Computed values

formula, system, functional, remark, "reaction energy per molecule (from the uncoated surface and the gas, negative if favourable) [eV]"
bare Cu(111), "ordered monolayer of the phosphonic acid C6H7O3P (R-PO(OH)2 → RPO3* + H2, R = phenyl), 5.21 molecules per nm², 2 per cell", optB88-vdW on rev-vdW-DF2 geometries, "not checked against measurements; includes a rearrangement of the surface; without spin, though the layer may be magnetic", -0.53